r²SCAN+rVV10 gives Pb3CaSe4 (Pm-3m) (metal: Ca) a reductive stability limit versus calcium metal of 1.67 V, a specific capacity for the first step of reduction by calcium of 165 mAh/g, an oxidative stability limit versus calcium of 2.34 V and a first-step Ca extraction capacity of 55 mAh/g.
r²SCAN+U gives K2Mn2O9Se2 (R3m) a net magnetic moment μ of 0.0 μB/atom.